First-principles data

r²SCAN-D4/SMD//B3LYP-D4 run on aqueous cleavage of the Sn-O bond of Sn(OH)3-OGa(OH)2(H2O) (a cluster model of an oxide of In, Ga, Zn or Sn, such as IGZO or ITO) by HF with H3O⁺, pathway with the new ligand coordinating to the metal first, 3 additional explicit waters, preformed etchant complex at 1 mol/L (remark: this method missed its lab check; the metal has fewer neighbors than in many solids, so may react far more easily than its film; the metal may hold too few waters; ωB97M-V's barriers on metals are below measured ones; forms with a further bridge, which can be much lower, were left out) finished: Gibbs free energy barrier at 25 °C (largest rise from the reactants or any preceding minimum) = 58.6 kJ/mol, log10 k (Eyring, per bond, k in s⁻¹, 25 °C, 1 M preassociated etchant) = 2.5
PBE0-D3(BJ)/SMD//B3LYP-D4 run on aqueous cleavage of the Si-C bond of Si(OH)3-CH2F (a cluster model of a low-k film, as made or after a plasma) by acid hydrolysis with H3O⁺, 3 extra explicit H2O, [etchant] = 1 M, associative pathway (remark: this method missed its lab check; probably too high, as the hydronium must stay beside the bond) finished: Gibbs free energy barrier at 25 °C (largest rise from the reactants or any preceding minimum) = 189.7 kJ/mol, lg(k/s⁻¹) per bond from Eyring theory at 25 °C and c(etchant) = 1 mol/L = -20.4
ωB97M-V/C-PCM//B3LYP-D4 run on aqueous cleavage of the Sn-O bond of Sn(CH3)(OH)2-OSn(OH)2CH3 (a cluster model of a tin-oxo resist) by water, 3 extra explicit H2O, pure water, hydrolysis reaction (remark: this method missed its lab check; the metal has fewer neighbors than in many solids, so may react far more easily than its film; the metal may hold too few waters; ωB97M-V's barriers on metals are below measured ones; forms with a further bridge, which can be much lower, were left out) finished: Gibbs free energy barrier at 25 °C (largest rise from the reactants or any preceding minimum) = 22.2 kJ/mol, log10 of the pseudo-first-order Eyring rate constant per bond in s⁻¹ at 25 °C in pure water = 8.9
DLPNO-CCSD(T)/CBS//B3LYP-D4 plus ωB97M-V/SMD solvation run on rupture of the silicon–carbon bond of the low-k organosilicate model compound Si(CH3)(OH)2-CH3 by the F⁻ anion in an aqueous medium, 3 extra explicit H2O, [etchant] = 1 M, associative pathway (remark: this method missed its lab check) finished: Gibbs free energy barrier at 25 °C (largest rise from the reactants or any preceding minimum) = 168.5 kJ/mol, lg(k/s⁻¹) per bond from Eyring theory at 25 °C and c(etchant) = 1 mol/L = -16.7
PBE0-D3(BJ)/SMD//B3LYP-D4 run on Si-O bond breaking by H2F3⁻ in the water-solvated Si(CH3)2(OH)-OSi(OH)3 cluster model of a low-permittivity organosilicate, 3 extra explicit H2O, [etchant] = 1 M, associative pathway (remark: this method missed its lab check) finished: Gibbs free energy barrier at 25 °C (largest rise from the reactants or any preceding minimum) = 79.5 kJ/mol, lg(k/s⁻¹) per bond from Eyring theory at 25 °C and c(etchant) = 1 mol/L = -1.1
ωB97M-V/SMD//B3LYP-D4 run on H3PO4-induced scission of the Si–O linkage of Si(OH)3-OH in the aqueous phase, 2 extra explicit H2O, [etchant] = 1 M, associative pathway (remark: this method missed its lab check) finished: Gibbs free energy barrier at 25 °C (largest rise from the reactants or any preceding minimum) = 55.3 kJ/mol, lg(k/s⁻¹) per bond from Eyring theory at 25 °C and c(etchant) = 1 mol/L = 3.1, log k2 (Eyring, per bond, k2 in M⁻¹ s⁻¹, 25 °C, infinite dilution) = 3.1
ωB97M-V/SMD//B3LYP-D4 run on the aqueous cleavage of the Si-Cl bond of Si(SiH3)3-Cl (a cluster model of silicon after a halogen's etch) by OH⁻, 4 further explicit waters, etchant at 1 mol/L, associative path (remark: this method missed its lab check; rough, as its top isn't a saddle) finished: Gibbs free energy barrier at 25 °C (largest rise from the reactants or any preceding minimum) = 29.9 kJ/mol, lg(k/s⁻¹) per bond from Eyring theory at 25 °C and c(etchant) = 1 mol/L = 7.6, log k2 (Eyring, per bond, k2 in M⁻¹ s⁻¹, 25 °C, infinite dilution) = 7.6
ωB97M-V/SMD//B3LYP-D4 run on aqueous-phase scission of the gallium–nitrogen bond in GaCl2(H2O)-NHGa(OH)2(H2O) (a molecular model for GaN) by H3PO4, 3 extra explicit H2O, [etchant] = 1 M, incoming ligand coordinates to the metal first (remark: this method missed its lab check; the metal has fewer neighbors than in many solids, so may react far more easily than its film; the metal may hold too few waters; ωB97M-V's barriers on metals are below measured ones; forms with a further bridge, which can be much lower, were left out) finished: Gibbs free energy barrier at 25 °C (largest rise from the reactants or any preceding minimum) = 58.7 kJ/mol, lg(k/s⁻¹) per bond from Eyring theory at 25 °C and c(etchant) = 1 mol/L = 2.5